Computed values

Q: What does r²SCAN give for a Si vacancy with added 3 H near the interface of SiO<sub>2</sub> on Si<sub>0.75</sub>Ge<sub>0.25</sub>(001) strained to Si (z = 3.5 Å into Si<sub>0.75</sub>Ge<sub>0.25</sub>, with z = 0 at interface 1) (remark: one site in one model; shallow levels aren't counted)?
A: The stable defect charge at E<sub>F</sub> − E<sub>V</sub> = 0, with E<sub>V</sub> that of Si<sub>0.75</sub>Ge<sub>0.25</sub> is 0.00 e and the equilibrium charge state with E<sub>F</sub> at the conduction band edge of Si<sub>0.75</sub>Ge<sub>0.25</sub> is -1 e.